a-In–Ga–Zn–O with cation ratio In:Ga:Zn = 4:2:3, O atom (bonded to 1 In, 1 Ga and 2 Zn; 3.47 Å from the defect) at interstitial H (charge -1; as a hydroxyl; nearest metals Zn at 2.3 Å, Zn at 2.3 Å, Zn at 2.5 Å, In at 2.7 Å and In at 3.1 Å) by LAK on r2SCAN geometries (remark: such values missed their lab check; a learned potential made the glass; it may ionize in a larger cell; metals trap two of the electrons, and in HSE06 such forms are almost never as stable as charge +1) => oxygen-17 quadrupolar coupling C_Q -2.68 MHz
a-WO3 surface (4.1 OH nm⁻²) representing the native oxide of tungsten, tricarbonyl(trimethylenemethane)ruthenium adsorbed on a full inhibitor layer of trimethoxy(propyl)silane (bound by Si(nPr)(OMe)3 + H* → SiC5H13O2* + CH4O; 2.0 per nm²), less one molecule per cell,, 1.46 nm² of surface per supercell by HSE06-D3(BJ)//r2SCAN+rVV10 (remark: not checked against measurements; one patch of a glass that a learned potential made) => molecular ΔE_ads (negative for binding) -0.88 eV
unsupported (111) nanosheet of 5 cation layers taken from the cubic P-43m polymorph of ZrO2, at +3% biaxial strain, bare, held to its symmetry by PBEsol on r2SCAN+rVV10 geometries (remark: not checked against measurements; keeps its phase only while its symmetry is held) => surface energy per unit area (mean of both faces, relative to the equally strained crystal) 1.34 J/m², ΔE vs. unstrained bulk m-phase (P21/c) 556.0 meV per cation, vacuum level of the positively polarized surface relative to the negatively polarized surface 0.09 eV
isolated C⁰–K⁰ atom pair, lowest electronic state found, interaction energy divided by the bare nuclear Coulomb repulsion by scalar-relativistic r2SCAN (remark: not checked against measurements) => Coulomb screening factor for atoms 0.8 Å apart 0.0355, Coulomb screening factor for atoms 0.9 Å apart 0.0237, Coulomb screening factor for atoms 1 Å apart 0.0159, Coulomb screening factor for atoms 1.1 Å apart 0.0109, Coulomb screening factor for atoms 1.2 Å apart 0.00761, Coulomb screening factor for atoms 1.3 Å apart 0.00545
β-Ga2O3, Co incorporated on the Ga sublattice, charge -1, spin 3/2, on the Ga site with 6 O at a mean 2.00 Å, about Cs symmetry, nucleus: Ga with 4 O at 1.81 to 1.87 Å, 3.34 Å from the atom with the most spin, mean of 2 alike by hybrid DFT (HSE06) => ⁶⁹Ga nuclear quadrupole coupling eQV_zz/h 19.4 MHz, EFG asymmetry parameter η 0.27, atomic spin population (Voronoi partitioning) 0.003 electrons, PAW-sphere p spin population of the atom 0.001 electrons, atomic d spin population ρd (PAW sphere) 0.001 electrons
InGaZnO4 in the amorphous phase, O atom (neighbours Zn at 1.90 Å (which has 3 O), Zn at 2.00 Å (4 O), In at 2.17 Å (5 O); 2.03 Å from the defect) at an O vacancy (charge +2; the missing O was bonded to 1 In and 3 Zn; nearest metals Zn at 2.2 Å, In at 2.2 Å, Zn at 2.4 Å, Zn at 2.5 Å and Zn at 3.3 Å) by DFT (r2SCAN) (remark: not checked against measurements; a learned potential made the glass; without the cell's charged background, about 0.2 eV higher per unit of positive charge; with the core hole its sign may differ) => ΔEB(O 1s, initial state) with respect to the pristine-film O average 0.54 eV, O 1s binding energy shift in the initial-state approximation, relative to the same atom without the defect 1.21 eV
cleavage of the Si–O bond by HCl in water for the Si(OH)3-OSiH3 cluster model of SiO2, 3 extra explicit H2O, [preassociated etchant] = 1 M, associative mechanism by ωB97M-V/SMD//B3LYP-D4 (remark: this method missed its lab check) => largest free energy barrier at 25 °C measured from the reactants or any preceding minimum 85.3 kJ/mol, log10 of the per-bond transition state theory rate in s⁻¹ at 25 °C with 1 M preformed etchant complex -2.1
Mo, J ∥ [100] on (001), single crystal, Fuchs-Sondheimer-type diffuse surfaces with p = 0 by r2SCAN + a Boltzmann size-effect model (remark: not checked against measurements) => line resistivity at 295 K (5 nm CD, aspect ratio 1) 18.5 micro-ohm cm, line resistivity at 295 K (10 nm CD, aspect ratio 1) 12.1 micro-ohm cm, line resistivity at 295 K (20 nm CD, aspect ratio 1) 8.72 micro-ohm cm